Simulation summary

| compound | symmetry | system | theory | average Be–O bond length over 2 bonds to the defect Be [angstrom] | total magnetic moment (spin contribution) [μ_B] |
|---|---|---|---|---|---|
| beta-Ga2O3 | C2/m | Be on Ga's site next to Ge on Ga's site, charge +1, at a 4-fold site of Ga, C1 symmetry | r2SCAN | 1.636 | 1 |